First-principles data

| crystal | symmetry | case | theory | result | experiment |
|---|---|---|---|---|---|
| NiPt7 | P-43m | (100) surface | r²SCAN | vacuum work function 5.63 eV | - |
| Ba2YAlO5 | #11 | - | r²SCAN | elastic shear modulus 54 GPa; modulus of elasticity 132 GPa | - |
| B2 PdBe | #221 | (110) surface | RPBE | ΔE_C (RPBE) 2.68 eV; CH3 adsorption energy (RPBE) 0.85 eV; RPBE ΔΔE_ads (C − CH3) 1.82 eV | - |
| NaYAgScO4 | P21/m | interstitial He | r²SCAN | single-atom helium binding energy in the host -0.88 eV; change in cell volume induced by one extra helium atom 3.0 Å3 | - |
| Zn2PN3 | Cmc21 | - | the study of doping limits (r2SCAN, against HSE06's band edges) | p-type pinning level E_pin − E_VBM 0.45 eV; upper limit of the Fermi level under n-type doping, measured down from the CBM 0.71 eV | - |
| pyrite-type RhSe2 | - | - | r2SCAN+D3 | D_calc 7.95 g/cm3; energy relative to the most stable decomposition products 48 meV/atom; total DOS at the Fermi energy 0.75 per eV per atom | density 8.012 g/cm³ (pyrite, powder, X-ray density) |
| ScHfP2 | #129 | - | r2SCAN+rVV10 | net magnetic moment μ 0.00 μB/atom | - |
| BaCd2WN4 | #121 | - | r²SCAN | bulk modulus B0 99 GPa | - |